Simulation summary

Tl2Hg3Ge2Se8 in C2 was studied in r2SCAN+rVV10, where its rigidity modulus equals 11 GPa and its elastic modulus (E) equals 28 GPa.

Within r2SCAN+rVV10, Li2Ge(CN2)2 in #164 is found to have a ρ_calc of 2.64 g/cc, a decomposition energy (negative if stable) of 222 meV/atom and an atomization energy per atom of 4.93 eV atom⁻¹.

Fe11Al5O24 in P1 was studied in r2SCAN, where its formation energy per atom equals -2.14 eV atom⁻¹.

Within PBE, lithium antimonate in #161 is found to have a formation energy per atom of -1.61 eV atom⁻¹.